Calculated properties

Formula; Symmetry; System; Functional; Remark; Result
gas-phase reaction P(OiPr)3 + H2O → P(OH)(OiPr)2 + iPrOH; -; -; PBE0-D3(BJ); "not checked against measurements; the barrier from the reactants' complex may be much higher"; "one-step enthalpic barrier at 298 K, measured from the isolated reactants 155.8 kJ mol⁻¹; ΔS^‡ of the elementary step at 298 K and 1 bar, vs. separated reactants -166 J/(mol K)"
gas-phase ion-pair formation e⁻ + CuH(vtms) → CuH⁻ + SiMe3(vinyl)⁺ + e⁻; -; vtms: vinyltrimethylsilane; ωB97M-V//ωB97X-D3(BJ); not checked against measurements; thermochemical onset at 0 K 9.94 eV
suspended 8-cation-layer-thick membrane cut parallel to the (100) plane of polar orthorhombic HfO2 (Pmn2_1); -; bare slab, Miller indices for a 3.4 × 5.1 × 3.8 Å cell; r²SCAN+rVV10; not checked against measurements; "average bond length of 2-fold coordinated surface O 2.01 Å; mean Bader charge qB of μ_2-O at the surface -1.29 e; average bond length of 3-fold coordinated surface O 2.14 Å; mean Bader charge qB of μ_3-O at the surface -1.33 e"
isolated neutral P–I atom pair; -; lowest state found, referenced to the free atoms; scalar-relativistic LDA; not checked against measurements; "interaction energy at a separation of 1.2 Å 65.66 eV; interaction energy at a separation of 1.3 Å 43.94 eV; interaction energy at a separation of 1.4 Å 28.46 eV; interaction energy at a separation of 1.5 Å 17.59 eV; interaction energy at a separation of 1.6 Å 10.10 eV; interaction energy at a separation of 1.8 Å 1.641 eV"
zirconium(III) nitride; No. 225; tin diffusion by exchange with a vacancy, occupying the N lattice site, associated with a missing N atom; r²SCAN; this method missed its lab check; Ea for diffusion at constant cv 2.87 eV
a-InZnO (In:Zn = 1:3); -; "O atom (bonded to 2 In and 2 Zn; to 2 In and 1 Zn without the defect; 2.93 Å from the defect) at interstitial H (charge -1; as H on metal; nearest metals Zn at 1.7 Å, In at 1.9 Å, Zn at 2.6 Å, Zn at 2.8 Å and Zn at 3.2 Å)"; LAK on r²SCAN geometries; "such values missed their lab check; a learned potential made the glass; usually not the lowest form at this charge"; ¹⁷O NMR quadrupolar coupling parameter C_Q 3.96 MHz
methyl-terminated amorphous SiO2 with residual OH (2.8 Si-CH3 and 1.4 OH per nm²), a model of SiOCH; -; reaction O-H* + SiHCl3 → O-SiCl3* + H2, A = 1.45 nm², P = 10 Pa; transition-state theory on HSE06-D3(BJ)//r²SCAN+rVV10; "r2SCAN+rVV10 missed its lab check on sticking probabilities; one patch of a glass that a learned potential made; the slab may have a lower form; with estimated vibrations"; "log10 of the net rate per site in s⁻¹ at 150 °C, ignoring competing reactions -12.5; log10 of the net rate per site in s⁻¹ at 250 °C, ignoring competing reactions -10.2; log10 of the net rate per site in s⁻¹ at 350 °C, ignoring competing reactions -8.7; log10 of the net rate per site in s⁻¹ at 450 °C, ignoring competing reactions -7.5"
reaction Zn(iPr-amd)(C2H5)* → Zn(C2H5)* + iPr-amd* on Cu(111); -; iPr-amd: N,N'-diisopropylacetamidinate; rev-vdW-DF2; "this method missed its lab check; the top lies below the separated reactants or products"; "activation energy from the adsorbed reactant -0.05 eV; transition-state energy relative to the gas-phase reactant -1.53 eV"
Rh(CH3C(O)CHC(CH2)O)(acac) adsorbed on Rh(211); -; acac: acetylacetonate; RPBE//rev-vdW-DF2; the same calculation in rev-vdW-DF2 missed its lab check; formation energy taking Rh(s), CH4(g), H2O(g) and H2(g) as the reference states 12.90 eV
aluminium nitride; -; Ni_i center; DD-RSH-CAM; "a lower state may be missing; this method missed its lab check on levels"; "zero-phonon line energy E_ZPL for capture of a hole by the defect with charge +1 3.25 eV; reorganisation energy λ for hole capture by a centre of charge +1 1.06 eV; mean phonon energy ħω for hole capture at q = +1 79 meV; lower bound on the Huang–Rhys factor S for hole capture in charge state +1 13.4; classical NMP hole-capture barrier (initial charge state +1) 1.14 eV; emission peak energy for radiative hole capture in charge state +1 2.19 eV"
CH3C(O)OOH + Si(OH)(SiH3)3 → CH3COOH + Si(OH)(SiH3)2(OSiH3) (in water); -; 1 M undissociated species in pure water, implicit solvent only; PBE0-D3(BJ)/SMD//B3LYP-D4; checked against only a few measurements; ΔrG(25 °C) -490.3 kJ mol⁻¹
rutile tin(IV) oxide; -; N_O center, charge +3, spin 1, about C1 symmetry, nucleus: N with 1 O at 1.27 Å and 1 Sn at 2.22 Å, part of the defect and with the most spin; r²SCAN on HSE06 geometries; "this charge is never the stable one; in a test radical the isotropic part was over 25% off the all-electron value"; "isotropic ¹⁴N hfcc 46.9 MHz; dipolar hyperfine coupling T of ¹⁴N (A∥ = A_iso + 2T) -18.1 MHz"
atomic H adsorbed on bare W(110); -; coverage 0.88 per nm²; RPBE; -; length of the shortest adsorbate-to-surface H-W bond 1.93 Å
otherwise pristine GaAs(001)-(2×4)β2; -; "reaction PH2* → PH* + H* (decomposition of an adsorbed fragment; the group's H moves to a surface As atom that is three or more bonds from its site, and its P atom bonds to a surface Ga atom that is two bonds from its site) at a threefold atom at the trench's edge and the dimer atom that it bears (Ga-PH2 and As-H), periodic surface cell, 2.55 nm²"; HSE06-D3(BJ)//r²SCAN+rVV10; not checked against measurements; energy change of the reaction 0.79 eV
gas-phase reaction Ga(vinyl)Cl2 → GaCl2 + vinyl; -; -; r²SCAN-D4//PBE0-D3(BJ); not checked against measurements; BDE_298 321.1 kJ mol⁻¹
free-standing (110) slab of polar orthorhombic (Pca21) Hf0.5Zr0.5O2 with 4 cation layers; -; polar axis along c, alternating Hf and Zr planes, clean surfaces; r²SCAN+rVV10; not checked against measurements; "surface stress component parallel to the 5.06 Å lattice vector (positive = tensile) -2.94 N/m; surface stress σs perpendicular to the 5.06 Å cell vector (negative if compressive) 0.98 N/m; magnitude of the surface shear stress along the 5.06 Å cell edge 0.01 N/m"